Calculated properties

1. bare tetragonal W2N(001), of the β-Mo2N type versus amorphous SiO2 with 4.1 OH per nm², initial uptake of RuO4 with no inhibitor, precursor at 10 Pa: transition-state theory on r2SCAN+rVV10 (no better than guessing on published processes) (remark: this method missed its lab check on sticking probabilities; first steps on ideal surfaces, not a film's selectivity; one patch of a glass that a learned potential made; the limits are for a further step that takes 1 s or no time; the slab has a lower form; this approach missed its lab check on selectivity; uptake on W2N(001) may be too high) lower end of the estimated range of log10 of the W₂N(001) versus SiO₂ uptake-rate ratio at 150 °C 11.3, lower end of the estimated range of log10 of the W₂N(001) versus SiO₂ uptake-rate ratio at 250 °C 10.0, lower end of the estimated range of log10 of the W₂N(001) versus SiO₂ uptake-rate ratio at 350 °C 9.1, upper limit of log10 of the uptake rate on W₂N(001) over that on SiO₂ at 150 °C 23.4, upper limit of log10 of the uptake rate on W₂N(001) over that on SiO₂ at 250 °C 22.0, upper limit of log10 of the uptake rate on W₂N(001) over that on SiO₂ at 350 °C 21.1